Calculated properties

compound & case & theory & remark & G$_{rel}$ of the reactant complex (RC) at 25 °C, with the infinitely separated reactants set to zero [kJ/mol] & ΔG$_{TS1}$ relative to the sum of the isolated reactants (Si–O bond making, T = 25 °C) [kJ/mol] & ΔG for forming the first intermediate, an adduct, from the separate reactants at 25 °C [kJ/mol] & ΔG‡ of TS2 (3 H transfers) measured from the separated reactants at 25 °C [kJ/mol] & relative Gibbs energy of the adduct INT2 (25 °C, separated reactants as zero) [kJ/mol] & Gibbs free energy change from the isolated reactants to transition state 3 (silicon–oxygen bond scission) at 25 °C [kJ/mol] \\
\hline
aqueous cleavage of the Si-O bond of Si(OH)3-OCH3 (a cluster model of deposited SiO2) by water & pure water, 3 explicit water molecules added, via the associative pathway & DLPNO-CCSD(T)/CBS//B3LYP-D4 plus ωB97M-V/SMD solvation & this method missed its lab check & 11.4 & 59.1 & 58.9 & 96.4 & 55.3 & 58.1 \\